We ran DFT (LDA) on HgZn2S3 in Pmm2 (remark: doubtful: it includes the strain energy of another functional's geometry) and found that its formation energy is -0.62 eV per atom.

We ran DFT-PBEsol on Ir2CuO6 in P42/mnm, No. 136 and found that its formation energy is -0.79 eV per atom.

We ran DFT-PBEsol on Ta3Te4 in P63/m, No. 176 and found that its formation energy is -0.31 eV per atom.

We ran DFT (LDA) on Zn2Ga4SeS7 in Pm, No. 6 (remark: doubtful: it includes the strain energy of another functional's geometry) and found that its formation energy is -0.70 eV per atom.

When Ga3AlP3As in Pm, No. 6 is calculated with rMS-RPBEl, the formation energy is -0.44 eV per atom.

When VMo2CrN4 in P3m1 is calculated with MACE-MPA-0 (machine-learned potential), the formation energy is -0.58 eV per atom.

We ran DFT (LDA) on HgAlBSnO6 in R3, No. 146 (remark: doubtful: it includes the strain energy of another functional's geometry) and found that its formation energy is -2.00 eV per atom.

We ran DFT (r2SCAN) on Nb2Te in C2/m and found that its formation energy is -0.33 eV per atom.

We ran OFR2 on IrGa4Al in I4/mcm, No. 140 and found that its formation energy is -0.33 eV per atom.

When In2AlGa5B2P10 in Cm, No. 8 is calculated with DFT-PBEsol, the formation energy is -0.18 eV per atom.

We ran r2SCAN+D3(BJ) on a sheet of Nb2WS6 in C2/m (1 layer) and found that its formation energy is -0.99 eV per atom.

We ran PET-MAD-S 1.6 (machine-learned potential) on B5As3Sb2 in C2, No. 5 and found that its formation energy is 0.09 eV per atom.

We ran SevenNet-l3i5 (machine-learned potential) on RhCu in I41/amd, No. 141 and found that its formation energy is 0.08 eV per atom.

We ran r2SCAN+rVV10 on LaCoGeN in P4/nmm and found that its formation energy is -0.91 eV per atom.

When Fe2Co2Ni in I4mm, No. 107 is calculated with DFT (r2SCAN), the formation energy is -0.01 eV per atom.

When a two-dimensional (2D) nanosheet of TiSnS3Se in Cm, No. 8 (1-layer slab) is calculated with GAM (remark: doubtful: it includes the strain energy of another functional's geometry), the formation energy is -0.43 eV per atom.

When NdIrInAl3Ga in Fmmm, No. 69 is calculated with DFT-PBEsol (remark: not the ground state), the formation energy is -0.60 eV per atom.

When MgBeSi2P4 in I-4, No. 82 is calculated with SCAN, the formation energy is -0.44 eV per atom.

When Sc6MnGa5 in Immm, No. 71 is calculated with DFT (r2SCAN), the formation energy is -0.55 eV per atom.

We ran DFT-PBEsol on Ta5Pt in Cmmm, No. 65 and found that its formation energy is -0.24 eV per atom.

We ran DFT (r2SCAN) on BaPt2CuAu2 in Cccm, No. 66 and found that its formation energy is -0.44 eV per atom.

When Al2S3 in C2/m is calculated with LAK (remark: doubtful: it includes the strain energy of another functional's geometry), the formation energy is -1.23 eV per atom. As measured, Al2S3 (P61) has a formation enthalpy of -1.5 eV/atom (298 K, combustion microbomb calorimetry).

We ran DFT-PBEsol on InGa4Sb5 in I-4, No. 82 and found that its formation energy is -0.11 eV per atom.

We ran DFT-PBEsol on HfAuN in Pmmn, No. 59 and found that its formation energy is -1.15 eV per atom.

When vanadium monoboride (VB) in Pnma, No. 62 is calculated with DFT-PBEsol, the formation energy is -0.90 eV per atom. In experiments on VB (Cmcm), the formation enthalpy is -0.718 eV/atom (298 K).

When Ag3AsO4 in R3c is calculated with DFT (r2SCAN) (remark: doubtful: two programs disagree under PBEsol), the formation energy is -0.77 eV per atom. Measurements on Ag3AsO4 (P-43n) find a formation enthalpy of -634.29 kJ/mol (298.15 K).

When scheelite-type RbO4I is calculated with hybrid DFT (HSE06) (remark: doubtful: two programs disagree under PBEsol), the formation energy is -0.71 eV per atom.

We ran r2SCAN+D3(BJ)-ATM on CaPdCd in Pnma, No. 62 and found that its formation energy is -0.63 eV per atom.

We ran MS0 on Ti2Pt2AlSb in I-42d, No. 122 and found that its formation energy is -1.04 eV per atom.

When CaMgTi2O6 in Pmn21, No. 31 is calculated with BEEF-vdW, the formation energy is -3.06 eV per atom.

We ran hybrid DFT (HSE06) on Co7NiCu4 in P3m1, No. 156 (remark: doubtful: the cell isn't fully relaxed) and found that its formation energy is 0.00 eV per atom.

When SnTaNbO6 in Cm, No. 8 is calculated with mBEEF (remark: doubtful: it includes the strain energy of another functional's geometry), the formation energy is -2.61 eV per atom.